jacutingaite (Pt2HgSe3), In_{Pt} defect (4-fold site), site fraction 1/12 | DFT-PBEsol | average DOS within approximately ±0.4 eV of the Fermi level: 0.192 states/eV per atom
monoclinic Sc3Al2InN6 [Cm, monoclinic] | DFT (r2SCAN) | volume: 10.8 A^3/atom
tungsten diselenide, Nb_{W} defect in a sheet, 14.3% Nb substitution | DFT-PBEsol (remark: doubtful) | total spin moment ms of the cell: 0.454 Bohr magnetons | maximum atom-resolved spin moment: 0.100 Bohr magnetons
orthorhombic ordered Sn0.75Ge0.25O2 [Pmmm, orthorhombic] | DFT-PBE | unit-cell parameter a: 3.169 angstrom | lattice constant b: 6.689 angstrom | lattice parameter c: 6.756 angstrom